Computed values

According to r²SCAN, Li5Cu2Si2 in P-3m1 has a highest vibration at Γ, without the longitudinal shift of 457 cm⁻¹, a lowest optical vibration of 85 cm⁻¹ and a root-mean-square frequency of the vibrations of 303 cm⁻¹. At the r2SCAN+rVV10 level, Rb2AsCl5 in I4mm shows a highest vibration at Γ, without the longitudinal shift of 387 cm⁻¹, a scattering efficiency of the strongest Raman line between 120 and 400 cm⁻¹ of 204.8 10⁻⁹ per cm and steradian, a scattering efficiency of all the Raman lines between 120 and 400 cm⁻¹, longitudinal ones aside of 843.7 10⁻⁹ per cm and steradian and a share of the strongest Raman line between 120 and 400 cm⁻¹ in the spectrum's area of 22 %. At the r²SCAN level, LiRhInAl in F-43m shows a highest vibration at Γ, without the longitudinal shift of 391 cm⁻¹, a lowest optical vibration of 162 cm⁻¹ and a root-mean-square frequency of the vibrations of 237 cm⁻¹. According to r²SCAN, SrRhBi3 in I4mm has a highest vibration at Γ, without the longitudinal shift of 164 cm⁻¹, a lowest optical vibration of 43 cm⁻¹ and a frequency of Sr in step with its own copies of 63 cm⁻¹. At the r²SCAN level, PbTaSbO6 in P312 shows a highest vibration at Γ, without the longitudinal shift of 731 cm⁻¹, a strongest Raman line between 700 and 1400 cm⁻¹ of 731 cm⁻¹, a scattering efficiency of the strongest Raman line between 700 and 1400 cm⁻¹ of 15.9 10⁻⁹ per cm and steradian, a scattering efficiency of all the Raman lines between 700 and 1400 cm⁻¹, longitudinal ones aside of 15.9 10⁻⁹ per cm and steradian and a share of the strongest Raman line between 700 and 1400 cm⁻¹ in the spectrum's area of 1 %. At the r²SCAN level, Li2CaSi in Fm-3m shows a highest vibration at Γ, without the longitudinal shift of 355 cm⁻¹, a lowest optical vibration of 184 cm⁻¹ and a root-mean-square frequency of the vibrations of 265 cm⁻¹. At the r²SCAN level, GdNiGeH2 in P63/mmc shows a highest vibration at Γ, without the longitudinal shift of 1469 cm⁻¹, a lowest optical vibration of 96 cm⁻¹ and a frequency of H in step with its own copies of 1046 cm⁻¹. According to r²SCAN, SrPd2P2 in I4/mmm has a highest vibration at Γ, without the longitudinal shift of 365 cm⁻¹, a lowest optical vibration of 78 cm⁻¹ and a frequency of Sr in step with its own copies of 132 cm⁻¹.